{"formula": "Ta₂SbO₇", "sg": "P2₁", "xc": "r2SCAN+rVV10", "volume [Å3/atom]": 12}
{"formula": "PtGeO₃", "sg": "P1̄", "xc": "r²SCAN", "volume [Å3/atom]": 11}
{"formula": "La2Zn3P4", "sg": "P63/mmc", "xc": "r2SCAN+rVV10", "volume [Å3/atom]": 22}
{"formula": "Ti₂RuO₆", "sg": "P3̄1m", "xc": "r²SCAN", "volume [Å3/atom]": 10}
{"formula": "Fe₂ZrS₇", "sg": "Pmn2₁", "xc": "r2SCAN+rVV10", "volume [Å3/atom]": 17}
{"formula": "TiIrF5", "sg": "Cm", "xc": "r2SCAN+U", "volume [Å3/atom]": 18}
{"formula": "Au₂ZrTiO₅", "sg": "Cm", "xc": "r2SCAN+U", "volume [Å3/atom]": 14}
{"formula": "SrNbVO₆", "sg": "Pna2₁", "xc": "r²SCAN", "volume [Å3/atom]": 14}
{"formula": "La₃Cu₂In₃", "sg": "P6̄2m", "xc": "r²SCAN", "volume [Å3/atom]": 26}
{"formula": "Au2Al3Si5", "sg": "Cmcm", "xc": "r²SCAN", "volume [Å3/atom]": 20}
{"formula": "Ga2Sn2O3", "sg": "Cmm2", "xc": "r2SCAN+rVV10", "volume [Å3/atom]": 17}
{"formula": "SrMnWO₆", "sg": "P312", "xc": "r2SCAN+U", "volume [Å3/atom]": 13}
{"formula": "Pt₂O₃ (platinum(III) oxide)", "sg": "Cccm", "xc": "r²SCAN", "volume [Å3/atom]": 13}
{"formula": "MgTeO4", "sg": "P21/c", "xc": "r2SCAN+rVV10", "volume [Å3/atom]": 11}
{"formula": "Al₄TaNb₃O₁₆", "sg": "P2", "xc": "r²SCAN", "volume [Å3/atom]": 10}
{"formula": "Ca₃RuO₅", "sg": "P2₁", "xc": "r²SCAN", "volume [Å3/atom]": 13}